Computed values

formula & space group & system & experiment & method & remark & result \\
\hline
ZnCd5Se6 & P1, #1 & - & - & r2SCAN & - & unit-cell parameter a 4.270 angstrom; length of lattice vector b 6.993 angstrom; lattice constant c 11.36 angstrom \\
GaCu4P10 & R3m, #160 & copper-site cobalt (Co(Cu)) (6-fold site), substituted fraction x = 1/8 & - & r2SCAN & - & unit-cell parameter a 7.077 angstrom; lattice constant c 17.55 angstrom; average bond length at the dopant site (6 nearest neighbors) 2.591 angstrom; ΔV_atom/V_atom 0.471 % \\
Cd3Se2Te & Imm2 & - & - & r2SCAN & - & unit-cell parameter a 4.441 angstrom; length of lattice vector b 13.32 angstrom; lattice constant c 6.260 angstrom \\
Hf3BSe3 & P2_1/m, #11 & - & - & r2SCAN & - & unit-cell parameter a 7.494 angstrom; length of lattice vector b 3.610 angstrom; lattice constant c 10.41 angstrom; mass density 9.239 g/cm^3; average nearest-neighbor distance 2.502 angstrom; angle between the a and c axes of the conventional cell 90.62 deg \\
LiTiAlGa & Pmm2 & - & - & r2SCAN & - & unit-cell parameter a 3.811 angstrom; length of lattice vector b 3.979 angstrom; lattice constant c 7.974 angstrom; mass density 4.162 g/cm^3; average nearest-neighbor distance 2.738 angstrom; average distance between Li and its 12 nearest neighbours 2.776 angstrom \\
T′-lanthanum copper oxide & I4/mmm, #139 & oxygen-site phosphorus (P(O)) (4-fold site), substituted fraction x = 1/20 & - & r2SCAN & - & unit-cell parameter a 4.019 angstrom; lattice constant c 12.91 angstrom; average bond length at the dopant site (4 nearest neighbors) 2.232 angstrom; ΔV_atom/V_atom 3.698 % \\
Sn4AgRu & Fmmm, #69 & tin-site arsenic (As(Sn)), substituted fraction x = 1/16 & - & r2SCAN & - & unit-cell parameter a 9.438 angstrom; length of lattice vector b 9.422 angstrom; lattice constant c 11.45 angstrom; average bond length at the dopant site (13 nearest neighbors) 3.168 angstrom; ΔV_atom/V_atom -0.914 % \\
chalcopyrite CdSnP2 & I-42d & Er substituting for Sn, 1 in 8 & - & PBEsol & - & unit-cell parameter a 5.854 angstrom; lattice constant c 11.81 angstrom; average bond length at the dopant site (4 nearest neighbors) 2.667 angstrom; ΔV_atom/V_atom 1.005 % \\
Sr3Cu2Sn7 & P2/m & - & - & r2SCAN & - & unit-cell parameter a 4.655 angstrom; length of lattice vector b 4.775 angstrom; lattice constant c 14.53 angstrom \\
AlTa & I4_1/amd, #141 & aluminum-site gallium (Ga(Al)), substituted fraction x = 1/18 & - & r2SCAN & - & unit-cell parameter a 3.926 angstrom; lattice constant c 8.633 angstrom; average bond length at the dopant site (12 nearest neighbors) 2.873 angstrom; ΔV_atom/V_atom -0.093 % \\
Ag2In3 & C2/m & - & - & r2SCAN & - & unit-cell parameter a 10.50 angstrom; length of lattice vector b 3.262 angstrom; lattice constant c 7.183 angstrom; mass density 8.604 g/cm^3; average nearest-neighbor distance 2.935 angstrom; angle between the a and c axes of the conventional cell 118.5 deg \\
Au3Sn2Sb & C2/c & - & - & r2SCAN & - & unit-cell parameter a 11.07 angstrom; length of lattice vector b 8.588 angstrom; lattice constant c 6.895 angstrom; mass density 10.40 g/cm^3; average nearest-neighbor distance 2.765 angstrom; angle between the a and c axes of the conventional cell 112.3 deg \\
ZrIrNiAl & F-43m & - & - & r2SCAN & - & unit-cell parameter a 6.231 angstrom \\
MgRh2 & - & (10-10) film, about 13 Å thick & - & PBEsol & - & unit-cell parameter a 5.086 angstrom; length of lattice vector b 8.315 angstrom; average nearest-neighbor distance 2.626 angstrom; geometric thickness (center to center of the outermost atoms) 11.84 angstrom \\
SnPb4S4Se & C2, #5 & - & - & r2SCAN & - & unit-cell parameter a 7.336 angstrom; length of lattice vector b 21.17 angstrom; lattice constant c 4.233 angstrom \\
Na2ZnSnTe4 & I-4 & Cd substituting for Zn, 1 in 4 & - & r2SCAN & - & unit-cell parameter a 7.233 angstrom; lattice constant c 11.15 angstrom; average bond length at the dopant site (4 nearest neighbors) 2.828 angstrom; ΔV_atom/V_atom 1.506 % \\
TiMnNa2S4 & P2/m, #10 & manganese-site copper (Cu(Mn)), substituted fraction x = 1/4 & - & r2SCAN & - & unit-cell parameter a 6.444 angstrom; length of lattice vector b 3.572 angstrom; lattice constant c 6.857 angstrom; average bond length at the dopant site (6 nearest neighbors) 2.517 angstrom; ΔV_atom/V_atom -0.464 % \\
1T-titanium(IV) selenide & - & - & a = 3.535 Å (CdI2 type) & r2SCAN+rVV10 & - & unit-cell parameter a 3.542 angstrom; lattice constant c 6.084 angstrom \\
antiferroelectric lead(II) zirconate & - & zirconium-site hafnium (Hf(Zr)), substituted fraction x = 1/8 & - & HSE06 & - & unit-cell parameter a 5.914 angstrom; length of lattice vector b 11.79 angstrom; lattice constant c 8.209 angstrom; average bond length at the dopant site (6 nearest neighbors) 2.098 angstrom; ΔV_atom/V_atom -0.132 % \\
Pb3S2Se & C2/c, #15 & selenium-site arsenic (As(Se)), substituted fraction x = 1/6 & - & r2SCAN & - & unit-cell parameter a 7.379 angstrom; length of lattice vector b 12.78 angstrom; lattice constant c 7.403 angstrom; average bond length at the dopant site (6 nearest neighbors) 2.967 angstrom; ΔV_atom/V_atom -1.069 % \\
ordered Ga0.75Al0.25Sb & I222, #23 & gallium-site magnesium (Mg(Ga)) (site 2 of 2), substituted fraction x = 1/9 & - & r2SCAN & - & unit-cell parameter a 3.153 angstrom; length of lattice vector b 7.722 angstrom; lattice constant c 15.50 angstrom; average bond length at the dopant site (6 nearest neighbors) 3.055 angstrom; ΔV_atom/V_atom 0.556 % \\
Zr4S2Se5Te & P3m1, #156 & - & - & r2SCAN+D3(BJ) & - & unit-cell parameter a 3.777 angstrom; lattice constant c 24.71 angstrom \\
orthorhombic CuGeO3 & Pmma & As substituting for Ge, 1 in 8 & - & r2SCAN+D3(BJ) & not the ground state & unit-cell parameter a 8.250 angstrom; length of lattice vector b 2.947 angstrom; lattice constant c 4.873 angstrom; average bond length at the dopant site (4 nearest neighbors) 1.706 angstrom; ΔV_atom/V_atom 0.974 % \\
SnCs2Sb2 & C2/c, #15 & antimony-site silicon (Si(Sb)), substituted fraction x = 1/12 & - & HSE06 & - & unit-cell parameter a 11.06 angstrom; length of lattice vector b 15.62 angstrom; lattice constant c 7.495 angstrom; average bond length at the dopant site (2 nearest neighbors) 2.665 angstrom; ΔV_atom/V_atom -0.795 % \\